r²SCAN run on InTe, sheet finished: E_vac − E_CBM = 3.9 eV
HSE run on Ba3MnSb2O6 in P-3m1, (10-10) surface, 10.0 Å film finished: E_vac − E_CBM = 2.2 eV
HSEsol run on Pt2SSe3 in Cm, sheet, 1 layer (remark: doubtful: this k-mesh is coarse for a metal) finished: E_vac − E_CBM = 4.5 eV
r²SCAN run on AgBS2(001) slab in C2/c, t_film = 4.6 Å finished: E_vac − E_CBM = 3.7 eV
HSE run on GaAl2B2N5 in Imm2, (010) surface, 7.1 Å film finished: E_vac − E_CBM = 1.9 eV
r2SCAN+D3(BJ) run on Sn2TeSe6, neutral antisite tellurium on the tin sublattice in a sheet, 27-atom simulation cell finished: E_vac − E_CBM = 5.0 eV
HISS run on Al2AsSb(010) slab in Pmc21, t_film = 14.4 Å finished: E_vac − E_CBM = 3.9 eV
HSE12s run on CdSnGe2O6 in C2/c, (001) surface, 10.5 Å film finished: E_vac − E_CBM = 3.5 eV
optPBE-vdW run on InGa3Al2N6 in C2, (100) surface, 14.4 Å film finished: E_vac − E_CBM = 4.3 eV
HSE run on VNiO4(001) slab in C2/m, t_film = 12.0 Å (remark: doubtful) finished: E_vac − E_CBM = 6.8 eV
GGA-PBEsol run on InHBr(001) slab in C2/m, t_film = 17.9 Å finished: E_vac − E_CBM = 3.0 eV
GGA-PBEsol run on Tl2PdBr2Cl4(100) slab in I4/mmm, t_film = 10.4 Å finished: E_vac − E_CBM = 6.1 eV
HSE run on VO2 (vanadium dioxide) in I4/m, (100) surface plane, t_film = 15.0 Å (remark: doubtful) finished: E_vac − E_CBM = 6.2 eV
HISS run on BiCuCa(010) slab in Pnma, t_film = 9.2 Å finished: E_vac − E_CBM = 3.2 eV
GGA-PBEsol run on GaInTe3(010) slab in Cc, t_film = 12.8 Å finished: E_vac − E_CBM = 4.3 eV
HISS run on Sr2FeNbO6 (strontium iron niobate) in P21/c, (010) surface plane, t_film = 5.6 Å (remark: not the ground state) finished: E_vac − E_CBM = 1.7 eV